Calculated properties

| Compound | Symmetry | Case | Method | Remark | A_iso(⁴³Ca) [MHz] | Anisotropic ⁴³Ca hyperfine constant b (A∥ = a + 2b) [MHz] |
|---|---|---|---|---|---|---|
| wurtzite AlN | P63mc | Be on Al's site next to Ca on Al's site, charge -1, spin 1/2, about C1 symmetry, nucleus: Ca with 5 N at 2.18 to 2.92 Å, part of the defect, 2.21 Å from the atom with the most spin | r2SCAN on HSE06 geometries | the isotropic part lacks core polarization | -20.8 | -7.77 |
| 4H-SiC | - | substitutional Ca on the Si site, 4H polytype, charge 0, spin 1, on the quasi-cubic site of Si, about Cs symmetry, nucleus: Ca with 5 C at 2.23 to 2.89 Å, part of the defect, 2.24 Å from the atom with the most spin | PBEsol on HSE06 geometries | rough, as it's sensitive to the k-mesh; the isotropic part lacks core polarization | 0.58 | 3.89 |
| baddeleyite-type HfO₂ | - | substitutional Ca on the Hf site paired with substitutional Ta on the Hf site, charge 0, spin 1/2, about C1 symmetry, nucleus: Ca with 7 O at 2.25 to 2.37 Å, part of the defect, 2.35 Å from the atom with the most spin | DD-PBE0 on HSE06 geometries | this charge is never the stable one; the isotropic part lacks core polarization | -9.71 | -2.48 |